Simulation summary

[PBE] Rb₂NaBiCl₆ (P4/mmm, tetragonal), +2% (001) biaxial strain: strain normal to the (001) plane = -1.098 %